Task: estimate the HSE06 ΔSCF on r2SCAN+rVV10 geometries result for a C atom (in C3H9Si; bonded to 3 H and Si; C-Si 1.90 Å) of reacted SiMe3Cl (split into C3H9Si (on O) and Cl (on Hf)) on bare a-HfO$_2$ (areal coverage of 0.84 per square nanometer) (remark: its lab check passed, but had no case like this; one small patch, and a learned potential made the glass; other products may be lower).
Answer: core-level C 1s binding energy (from the vacuum level of the adsorbate-free surface, calibrated to one measured line) 289.62 eV

Q: What does DFT-HSE06 give for a defect pair of a Si-on-B substitution and a missing N atom (Si$_{\mathrm{B}}$–v$_{\mathrm{N}}$) in hexagonal boron nitride (at the measured lattice, charge -1, spin 1/2, about C2 symmetry, nucleus: B with 3 N at 1.45 to 1.48 Å, 3.58 Å from the atom with the most spin) (remark: in a test radical the isotropic part was over 25% off the all-electron value)?
A: The isotropic ¹¹B hyperfine coupling a is 0.95 MHz and the axial ¹¹B hyperfine coupling b (A∥ = a + 2b) is 1.17 MHz.

Q: What does transition-state theory with Eckart tunneling on r2SCAN-D4//ωB97X-D3(BJ) give for the gas-phase abstraction Rh(Me-amd)(CO)2 + NH2 → Rh(CH3NC(CH3)NCH2)(CO)2 + NH3 (Me-amd: N,N'-dimethylacetamidinate) (remark: not checked against measurements; overstated, as the saddle lies below the reactants)?
A: The log10 of the rate constant in cm³ molecule⁻¹ s⁻¹ (100 °C, high-pressure limit) is -9.9, the log10 of the rate constant in cm³ molecule⁻¹ s⁻¹ (200 °C, high-pressure limit) is -10.8, the log10 of the rate constant in cm³ molecule⁻¹ s⁻¹ (300 °C, high-pressure limit) is -11.3 and the log10 of the rate constant in cm³ molecule⁻¹ s⁻¹ (400 °C, high-pressure limit) is -11.7.

Q: What does r2SCAN on HSE06 geometries give for a defect pair of a Mn-on-Ga substitution and a missing Ga atom (Mn$_{\mathrm{Ga}}$–v$_{\mathrm{Ga}}$) in wurtzite gallium mononitride (charge +1, spin 2, about C1 symmetry, nucleus: N with 3 Ga at 1.93 Å, 5.13 Å from the atom with the most spin) (remark: a state with opposed spins is lower; the ground state is unsure; in a test radical the isotropic part was over 25% off the all-electron value)?
A: The isotropic ¹⁴N hyperfine coupling a is 14.7 MHz and the axial ¹⁴N hyperfine coupling b (A∥ = a + 2b) is 8.91 MHz.

Task: estimate the r2SCAN molecular dynamics result for the As primary knock-on atom (PKA) in ordered In$_{0.5}$Ga$_{0.5}$As (CuAu-ordered zinc blende lattice, site with 2 Ga and 2 In neighbours, 144-atom simulation cell at 0 K, recoil launched along [1 -0.03 0.14], 47° from the nearest bond direction, its line passing 1.8 Å from the Ga atom 4.5 Å in front) (remark: not checked against measurements; from the kinematics of one head-on collision with a free atom).
Answer: minimum H ion energy to give the threshold recoil (for any lasting damage) 218 eV, minimum He ion energy to give the threshold recoil (for any lasting damage) 59.2 eV, minimum B ion energy to give the threshold recoil (for any lasting damage) 25.9 eV, minimum F ion energy to give the threshold recoil (for any lasting damage) 17.7 eV, minimum Ar ion energy to give the threshold recoil (for any lasting damage) 12.6 eV and minimum As ion energy to give the threshold recoil (for any lasting damage) 11.4 eV

Task: estimate the DFT-r2SCAN result for a vacant As site close to the coherent, pseudomorphic Al$_{0.25}$Ga$_{0.75}$As/GaAs(001) interface (3.5 Å into the GaAs from interface 1, site bonded to 4 Ga) (remark: one site in one model; a metastable level in HSE06; the defect moves or rebonds away from this site; not converged with the cell's size; the same calculation in HSE06 missed its lab check).
Answer: transition level above valence band of GaAs (-1/-2) 0.74 eV and transition level above valence band of GaAs (-2/-3) 0.50 eV

Task: estimate the DFT-r2SCAN result for an O atom (of a hydroxyl; neighbours Ga at 2.02 Å (which has 5 O), Ga at 2.15 Å (5 O), In at 2.32 Å (6 O); H at 0.991 Å; 0.99 Å from the defect) at interstitial H (charge +1; as a hydroxyl; nearest metals Ga at 2.5 Å, Ga at 2.6 Å, In at 2.8 Å, Ga at 2.8 Å and Ga at 2.8 Å) in a-InGaO (In:Ga = 1:5) (remark: such values missed their lab check; a learned potential made the glass; includes a lasting rearrangement of the glass; the sign means little, as η is near 1).
Answer: quadrupole coupling C_Q of ¹⁷O -4.11 MHz and field-gradient asymmetry η 0.93

Q: What does DFT-r2SCAN give for cubic carborundum (F-43m, No. 216) (under equibiaxial tensile strain in the (110) plane, relaxed along the normal)?
A: The volume change (at 12% biaxial strain) is 23.6 %, the volume change (at 14% biaxial strain) is 28.0 %, the volume change (at 16% biaxial strain) is 32.5 %, the volume change (at 18% biaxial strain) is 37.1 %, the volume change (at 20% biaxial strain) is 41.9 % and the volume change (at 22% biaxial strain) is 46.7 %.